Simulation summary

formula	space group	case	method	smaller of the magnetic-ion shares of the valence and conduction band edge states in DMFT, taken as 0 when no gap exists or a wide band sets it [%]
Mg2HfV2O6	Pnma	double counting: following, bands: pbesol, kelvin: 600	PBEsol+DMFT at 600 K	50
tetragonal Ca3Co2LaN4Ni2	P-4	double counting: fixed, bands: r2scan, kelvin: 600	r²SCAN+DMFT at 600 K with a fixed double counting	0.00
orthorhombic La2N3V	Immm	double counting: fixed, bands: pbesol, kelvin: 600	PBEsol+DMFT at 600 K with a fixed double counting	0.00
Ti8ReFe7	Pm-3m	double counting: fixed, bands: r2scan, kelvin: 600	r²SCAN+DMFT at 600 K with a fixed double counting	0.00